{"compound": "Y8Pt8O27", "space_group": "C2, monoclinic", "system": "(11-1) facet", "method": "r2SCAN", "remark": "may be polar", "specific surface energy [J/m²]": 1.7}
{"compound": "La2Y", "space_group": "Cmcm, orthorhombic", "system": "spin-orbit: if heavy", "method": "linear response in r2SCAN", "remark": "relaxed again to a volume 8% larger than its try's", "EPC constant λ (r2SCAN, SOC-corrected where applicable)": 1.25}
{"compound": "CaC6", "space_group": "P6/mmm, hexagonal", "method": "r2SCAN", "formation energy per atom [eV/atom]": -0.1}
{"compound": "AuSbTe4", "space_group": "P-3m1, trigonal", "method": "r2SCAN+D4", "formation energy per atom [eV/atom]": -0.1}
{"compound": "Au3Sn2Si3P6", "space_group": "I-43m, cubic", "method": "r2SCAN", "formation energy per atom [eV/atom]": -0.2}
{"compound": "Mn2TeS", "space_group": "Pmn2_1, orthorhombic", "system": "(001) facet", "method": "r2SCAN+rVV10", "specific surface energy [J/m²]": 0.4}
{"compound": "NaCoGe2O6", "space_group": "C2/m", "system": "temperature: 300", "method": "r2SCAN", "lattice thermal conductivity along the most conductive direction at 300 K (BTE, r2SCAN) [W/m-K]": 13.78, "mean κ_lat at 300 K with no phonon–isotope scattering (r2SCAN phonon BTE) [W/m-K]": 8.96, "four-phonon (4ph) share of scattering among the phonons responsible for heat transport at 300 K from the Peierls–Boltzmann equation in r2SCAN [%]": 20.1, "r2SCAN BTE mean free path Λ_50 at 50% thermal conductivity accumulation at 300 K [nm]": 13.0, "lattice thermal conductivity along the a axis at 300 K from the Boltzmann transport equation with r2SCAN [W/m-K]": 13.78, "lattice thermal conductivity along the b axis at 300 K (BTE, r2SCAN) [W/m-K]": 11.17}
{"compound": "HfTa4MoAs6", "space_group": "P3m1", "method": "r2SCAN", "K_0 [GPa]": 175}
{"compound": "LiNiO2", "space_group": "P2_1/m, monoclinic", "method": "r2SCAN+U", "K_0 [GPa]": 136}
{"compound": "Sc6IrO12", "space_group": "R-3, rhombohedral", "method": "Boltzmann equation in r2SCAN", "fractional contribution of intermode tunnelling to κ_ph at T = 300 K from the phonon Boltzmann equation in r2SCAN [%]": 11.63, "average phonon broadening relative to mode frequency at 300 K from the BTE with the r2SCAN functional [%]": 2.25}
{"compound": "Sc3InN2", "space_group": "P6_3/mmc, hexagonal", "method": "r2SCAN", "K_0 [GPa]": 130}
{"compound": "Zr2Ti2Mo", "space_group": "R-3m, rhombohedral", "method": "r2SCAN", "shear modulus of elasticity [GPa]": 49, "elastic modulus (E) [GPa]": 129}
{"compound": "KBa2InTe3", "space_group": "R3m, rhombohedral", "method": "HSE06", "computed band gap E_g [eV]": 1.8}
{"compound": "Na6ZnO4", "space_group": "P6_3mc, hexagonal", "method": "r2SCAN", "r2SCAN full-QHA average linear CTE at 300 K [ppm/K]": 21.8, "fraction of the positive contribution to thermal expansion canceled by modes with negative Grüneisen parameters at 300 K (r2SCAN) [%]": 0.00, "abs(mean α_L − 17 × 10⁻⁶/K) at 300 K (r²SCAN) [ppm/K]": 2.9}
{"compound": "Fe2Al3Si", "space_group": "Fd-3m, cubic", "system": "(111) facet", "method": "r2SCAN", "specific surface energy [J/m²]": 1.6}
{"compound": "6H-SiC", "space_group": "P6_3mc, hexagonal", "method": "PBEsol, with HSE06's band energies", "acoustic scattering fraction of the p-type resistivity ρ_ac/ρ (nearest 5%) [%]": 30, "momentum scattering time of holes [fs]": 92, "hole mobility parallel to the c axis of a uniaxial crystal [cm²/(V s)]": 110, "μ_h (best axis, full matrix elements) [cm²/(V s)]": 140, "p-type Seebeck coefficient magnitude predicted by that model for 10¹⁸ carriers/cm³ [uV/K]": 550, "density of states effective mass m*_d of holes from HSE06 bands [m_0]": 2.02}
{"compound": "inverse spinel MgGa2O4", "space_group": "P4_122, tetragonal", "method": "G0W0@r2SCAN", "lowest direct r2SCAN+G0W0 bandgap [eV]": 5.83, "energy of the minimum direct gap above E_g in r²SCAN-based G₀W₀ [eV]": 0.17}
{"compound": "Au4Cd3Zn", "space_group": "Cmmm, orthorhombic", "method": "r2SCAN", "formation energy per atom [eV/atom]": -0.2}
{"compound": "ZnAl2GeSb4", "space_group": "Pmn2_1, orthorhombic", "method": "r2SCAN+rVV10", "total magnetic moment per atom [μB/atom]": 0.0}
{"compound": "Li2O", "space_group": "Pnma, orthorhombic", "method": "harmonic phonons in HSE06 (as a correction to r2SCAN's)", "HSE06 mean phonon frequency ⟨ω⟩ [cm-1]": 421, "zero-point vibrational energy calculated with HSE06 [meV/atom]": 78.2, "HSE06-calculated lowest vibrational frequency among modes that double the unit cell (negative for an unstable mode) [cm-1]": 89, "upper limit of the phonon spectrum calculated with HSE06 [cm-1]": 744, "rms vibrational amplitude of oxygen along a single axis at 0 K with the HSE06 hybrid functional [Å]": 0.0582, "average force constant of oxygen (HSE06) [N/m]": 148}
{"compound": "LiLuO2", "space_group": "P3m1, trigonal", "method": "r2SCAN", "mass per unit volume [g/cm³]": 7.16, "ΔE vs. competing phases [meV/atom]": 58, "E_coh [eV/atom]": 6.02}
{"compound": "OsIr7Al8", "space_group": "Pm-3m", "system": "spin-orbit: if heavy", "method": "the bands' velocities (r2SCAN, with PBEsol's spin-orbit correction)", "r2SCAN plasma frequency [eV]": 4.33}
{"compound": "Mo2B", "space_group": "I4/m, tetragonal", "system": "(121) facet", "method": "r2SCAN", "vacuum work function [eV]": 4.5}
{"compound": "AgLa3ScTa3O14", "space_group": "R-3m, rhombohedral", "system": "temperature: 300", "method": "Boltzmann equation in PET-MAD, on a structure that the potential relaxed and DFT didn't", "mean lattice thermal conductivity κ_L at 300 K (BTE, machine learning potential) [W/m-K]": 2.74, "largest principal value of the lattice thermal conductivity tensor at 300 K (machine learning interatomic potential, phonon BTE) [W/m-K]": 2.80, "phonon thermal conductivity κ_ph in the direction where it is lowest, from the Boltzmann equation with an ML potential at 300 K [W/m-K]": 2.62, "anisotropy factor κ_lat(max)/κ_lat(min) at T = 300 K from the BTE with MLIP force constants": 1.07, "directionally averaged lattice thermal conductivity κ_L of the isotopically pure crystal at 300 K from the phonon BTE with an ML potential [W/m-K]": 2.74, "MLIP-BTE average phonon linewidth normalized by frequency at 300 K [%]": 3.87}